DFT results

Formula	System	Method	Remark	Result
hydrogenated amorphous silicon carbonitride (SiCN:H) with 39% H (modelled as Si36N22C28H54)	one H2 molecule, at one cell's bottleneck, centred 2.03 Å from the nearest atom of the undisturbed glass, closest contact H to H 2.22 Å, at the transition state	r2SCAN+rVV10	the glass is a bond-switching model	harmonic wavenumber of the guest with the glass held still (highest mode) 4380 cm-1; harmonic wavenumber of the guest with the glass held still (2nd highest mode) 430 cm-1; harmonic wavenumber of the guest with the glass held still (3rd highest mode) 290 cm-1; harmonic wavenumber of the guest with the glass held still (4th highest mode) 240 cm-1; harmonic wavenumber of the guest with the glass held still (5th highest mode) 170 cm-1
a-C:H network whose H atomic fraction is 36% (represented by C96H54)	one NH3 molecule, guest stationary in the most stable position of one cell, its centre 2.6 Å from the nearest atom of the empty glass, nearest guest–host pair H–H at 2.43 Å	r2SCAN+rVV10	the glass is a bond-switching model; for the intact gas, which may also react with the glass	harmonic wavenumber of the guest with the glass held still (7th highest mode) 270 cm-1; harmonic wavenumber of the guest with the glass held still (8th highest mode) 220 cm-1; harmonic wavenumber of the guest with the glass held still (9th highest mode) 190 cm-1; harmonic wavenumber of the guest with the glass held still (10th highest mode) 90 cm-1; harmonic wavenumber of the guest with the glass held still (11th highest mode) 70 cm-1